Calculated properties

[mBEEF] Hf2Ti2Al3 (Cmmm), neutral Al-on-Hf antisite, 28-atom cell, from the pure elements (remark: doubtful: it includes the strain energy of another functional's geometry): defect formation enthalpy ΔHf = 0.7 eV
[PET-OMAD-S (machine-learned potential)] Hf2NbSe2Te4 (P3m1, trigonal), neutral missing selenium atom (VSe) (site 1 of 2), 36-atom cell, from the pure elements (remark: doubtful: it includes the strain energy of another functional's geometry): defect formation enthalpy ΔHf = 3.7 eV
[PET-OMat-S (machine-learned potential)] Nb2Co3Cu (R-3m), neutral Cu-on-Co antisite, 24-atom cell, from the pure elements: defect formation enthalpy ΔHf = 0.4 eV
[r²SCAN] V2CuAl (P4/mmm), neutral Al-on-V antisite, 32-atom cell, from the pure elements: defect formation enthalpy ΔHf = -0.1 eV
[rVV10] BrLuS (Pmmn, orthorhombic), neutral missing sulfur atom (VS), 24-atom cell, from the pure elements: defect formation enthalpy ΔHf = 4.9 eV
[GGA-PBEsol] Ti2Si3 (P63/mmc), neutral Ti vacancy, 40-atom cell, Si-rich: defect formation enthalpy ΔHf = 2.1 eV
[HSE06+D3(BJ)] Ga3InSSe3 (R3m, rhombohedral), neutral missing gallium atom (VGa) (next to 1 Ga and 3 Se), 32-atom cell, from the pure elements (remark: doubtful: it includes the strain energy of another functional's geometry): defect formation enthalpy ΔHf = 3.6 eV
[AM05] Ba2CdH6 (I4/mmm, tetragonal), neutral missing hydrogen atom (VH) (12-fold site), 45-atom cell, from the pure elements (remark: doubtful: it includes the strain energy of another functional's geometry): defect formation enthalpy ΔHf = 1.2 eV
[r²SCAN] SbSe2, neutral missing selenium atom (VSe) in a sheet, 48-atom cell, Se-rich (remark: doubtful): defect formation enthalpy ΔHf = -0.1 eV
[MS-PBEl] C3Si2Ta (I-4m2, tetragonal), neutral missing silicon atom (VSi), 30-atom cell, from the pure elements (remark: doubtful: it includes the strain energy of another functional's geometry): defect formation enthalpy ΔHf = 3.2 eV
[r2SCAN+SOC] BaIn5Pt (P4/mmm, tetragonal), neutral missing barium atom (VBa), 28-atom cell, from the pure elements: defect formation enthalpy ΔHf = 2.1 eV
[mBEEF] AsNiZn (F-43m, cubic), neutral nickel on the arsenic site (NiAs), 24-atom cell, from the pure elements (remark: doubtful: it includes the strain energy of another functional's geometry): defect formation enthalpy ΔHf = 1.8 eV
[SevenNet-l3i5 (machine-learned potential)] In4Al3P5Sb2 (Cm), neutral Al vacancy (site 3 of 3), 42-atom cell, from the pure elements: defect formation enthalpy ΔHf = 2.4 eV
[GGA-PBEsol] CaAuCu4 (F-43m), neutral Ca-on-Au antisite, 24-atom cell, from the pure elements: defect formation enthalpy ΔHf = 0.8 eV
[PET-OMAD-S (machine-learned potential)] CuIr3La2P4 (P-4m2, tetragonal), neutral copper on the lanthanum site (CuLa), 30-atom cell, from the pure elements: defect formation enthalpy ΔHf = 4.5 eV
[HSE06] Fr2PtTe2 (Immm, orthorhombic), neutral missing platinum atom (VPt), 35-atom cell, from the pure elements (remark: doubtful: it includes the strain energy of another functional's geometry): defect formation enthalpy ΔHf = 2.4 eV